formula & space group & theory & result \\
\hline
Ba$_3$ZrOs$_2$O$_9$ & P6$_3$/mmc, #194 & DFT-r2SCAN & plasma energy 0.95 eV; root mean square (RMS) electron velocity on the Fermi surface 0.97 ×10⁵ m/s; bulk resistivity × electron mean free path 63.3 ×10⁻¹⁶ Ω m²; plasma frequency along the direction where it is lowest 0.08 eV; Drude plasma energy (maximum over directions) 1.16 eV; ρλ product along the best axis 42.5 ×10⁻¹⁶ Ω m² \\
La$_2$PdSn$_3$ & Cm, #8 & DFT-r2SCAN & maximum ρλ over the transport axes 46.2 ×10⁻¹⁶ Ω m² \\
Li$_6$VAt$_8$ & Fm$\bar{3}$m, #225 & r2SCAN+rVV10 & distance to the convex hull 5 meV atom⁻¹; density 6.41 g/cc; E$_{form}$ (SOC) -0.906 eV per atom \\
K$_2$Li$_2$PuO$_4$ & C2/m, #12 & r2SCAN+U & magnetic moment per atom 0.00 μB per atom \\
Mg$_4$TiRh$_5$ & P4/mmm, #123 & DFT-r2SCAN & Im ε$_{inter}$ at ħω = 0.5 eV 69; Im ε$_{inter}$ at ħω = 0.75 eV 44; Im ε$_{inter}$ at ħω = 1 eV 29; Im ε$_{inter}$ at ħω = 1.25 eV 18; Im ε$_{inter}$ at ħω = 1.5 eV 16; Im ε$_{inter}$ at ħω = 2 eV 14 \\
ErCo3Si2 & Imma & DFT-r2SCAN & average net Bader charge per Er atom 1.62 e; average net Bader charge per Co atom -0.65 e; average net Bader charge per Si atom 0.17 e \\
PrOsPO & P4/nmm, #129 & DFT-r2SCAN & average Bader volume of Pr 18.0 Å3; average Bader volume of Os 18.7 Å3; average Bader volume of P 18.6 Å3; average Bader volume of O 13.4 Å3 \\
Mg$_3$AgBi & P2$_1$/m, #11 & DFT-r2SCAN & elastic modulus c$_{11}$ 65.9 GPa; elastic modulus c$_{12}$ 24.2 GPa; elastic modulus c$_{13}$ 36.1 GPa; elastic modulus c$_{22}$ 80.5 GPa; elastic modulus c$_{23}$ 31.8 GPa; elastic modulus c$_{33}$ 74.9 GPa \\
Pd$_2$BiTe & Pbcm, #57 & DFT-r2SCAN & number of electrons in occupied 5s states per Te atom 1.8; centroid of the occupied Te 5s PDOS (E$_F$ = 0) -11.93 eV; number of electrons in occupied 5p states per Te atom 4.1; centroid of the occupied Te 5p PDOS (E$_F$ = 0) -3.86 eV \\
Tl$_2$MnUCl$_8$ & P2/m, #10 & DFT-HSE06 & max. abs. magnetic moment per Mn atom (within atomic spheres) 4.39 Bohr magnetons; max. abs. magnetic moment per U atom (within atomic spheres) 1.87 Bohr magnetons \\
Hf$_2$Au$_6$In & C2/m, #12 & DFT-r2SCAN & average Bader volume of Hf 13.1 Å3; average Bader volume of Au 20.9 Å3; average Bader volume of In 15.7 Å3 \\
Sc$_2$NbCu & P4/mmm, #123 & DFT-r2SCAN & Im ε$_{inter}$ at ħω = 3 eV 12; Im ε$_{inter}$ at ħω = 5 eV 8.2 \\
SrNi$_2$ & C2/m, #12 & DFT-r2SCAN & modulus of elasticity in shear 26.6 GPa; E 70.5 GPa; Poisson's ratio ν 0.33; density 5.88 g/cc; inverse volume compressibility 66.6 GPa; universal anisotropy index (5G_V/G$_R$ + K$_V$/K$_R$ − 6) 2.1 \\
LaYGaAl & Amm2, #38 & DFT-r2SCAN & real part of the relative permittivity at 633 nm 2.4; absorptive part ε$_2$ of the complex permittivity for 633 nm light 16 \\
skutterudite EuFe$_4$P$_{12}$ & - & DFT-r2SCAN & μ_0M_s 0.26 T; spin polarisation P(E$_F$) 84 % \\
Ca$_6$CuAg$_5$ & Cmmm, #65 & DFT-r2SCAN & Im ε$_{inter}$ at ħω = 0.5 eV 2.4; Im ε$_{inter}$ at ħω = 0.75 eV 2.0; Im ε$_{inter}$ at ħω = 1 eV 3.0; Im ε$_{inter}$ at ħω = 1.25 eV 4.9; Im ε$_{inter}$ at ħω = 1.5 eV 6.6; Im ε$_{inter}$ at ħω = 2 eV 7.7 \\
HfVB$_4$ & P6/mmm, #191 & DFT-r2SCAN & magnitude of C$_Q$(V) 0.482 MHz; highest zero-field quadrupole resonance frequency of the V nuclei 0.103 MHz; principal EFG component V$_{zz}$ at the B site 0.19 ×10²¹ V/m²; electric field gradient asymmetry η at the boron nucleus 0.00; magnitude of C$_Q$(B) 0.189 MHz; highest zero-field quadrupole resonance frequency of the B nuclei 0.094 MHz \\
ZrTi$_5$Ru$_6$ & Immm, #71 & DFT-r2SCAN & bare Drude plasma energy 4.05 eV; minimum Drude plasma frequency over polarization directions 3.78 eV; lowest plasmon excitation energy 10.74 eV; solar absorptivity of the opaque material 44 %; daylight transmittance of a 10 nm film 11 %; hyperbolic bandwidth 0.00 eV \\
Ca$_3$Ce$_2$TiP$_6$ & C2/m, #12 & DFT-r2SCAN & formation energy per atom -1.40 eV per atom \\
TiNiGe & Pnma, #62 & DFT-r2SCAN & Im ε$_{inter}$ at ħω = 3 eV 12; Im ε$_{inter}$ at ħω = 5 eV 10 \\
MnAu$_3$Zn$_4$ & C2/m, #12 & DFT-r2SCAN & number of electrons in occupied 3d states per Mn atom 5.6; centroid of the occupied Mn 3d PDOS (E$_F$ = 0) -3.41 eV; number of electrons in occupied 5d states per Au atom 9.8; centroid of the occupied Au 5d PDOS (E$_F$ = 0) -5.12 eV; number of electrons in occupied 3d states per Zn atom 10; centroid of the occupied Zn 3d PDOS (E$_F$ = 0) -7.75 eV \\
NiPo$_2$ & P$\bar{3}$m1, #164 & r2SCAN+rVV10 & principal EFG component V$_{zz}$ at the Ni site 1.01 ×10²¹ V/m²; electric field gradient asymmetry η at the nickel nucleus 0.00; magnitude of C$_Q$(Ni) 3.95 MHz; highest zero-field quadrupole resonance frequency of the Ni nuclei 1.98 MHz; principal EFG component V$_{zz}$ at the Po site 23.2 ×10²¹ V/m²; electric field gradient asymmetry η at the polonium nucleus 0.00 \\
ZrSe$_2$Cl$_{12}$ & Fdd2, #43 & r2SCAN+rVV10 & formation energy per atom -1.08 eV per atom \\
ZrCo$_3$B$_2$ & P6/mmm, #191 & DFT-r2SCAN & Zr 4d PDOS at E$_F$ (states/eV/Zr atom) 0.75; Co 3d PDOS at E$_F$ (states/eV/Co atom) 0.57; B 2p PDOS at E$_F$ (states/eV/B atom) 0.15 \\